| Compound | System | Method | Remark | Result |
|---|---|---|---|---|
| W(110), with half a layer of O in threefold hollows (2×1) | reaction BuSH → SBu* + H* (by S-H scission, on the surface's metal atoms; BuSH = butanethiol), 1.13 nm² cell | r²SCAN+rVV10 | - | net Bader charge of the reacting W atom at the TS 0.47 e; net Bader charge of the reacting S atom at the TS -0.21 e; net Bader charge of the reacting H atom at the TS 0.03 e |
| a-WO3 with 4.1 OH/nm² (W native oxide model) | reaction MoCl5 → MoCl4* + Cl* at a full inhibitor layer of butylphosphonic acid (bound by BuPO3H2 + OH* → PC4H10O3* + H2O; 1.4 per nm²), less one molecule per cell,, 1.46 nm² periodic slab model | r²SCAN+rVV10 | an unconfirmed saddle; one patch of a glass that a learned potential made | net Bader charge of the reacting W atom at the TS 3.00 e; net Bader charge of the reacting O atom at the TS -0.96 e; net Bader charge of the reacting Mo atom at the TS 2.21 e; net Bader charge of the reacting Cl atom at the TS -0.54 e |